With derived from a sum over the Fermi surface (r2SCAN on LDA's structure, without spin-orbit coupling), we obtain for ordered Ta₀.₅Nb₀.₅Te₂ (#10) an in-plane averaged ω_p of 4.41 eV.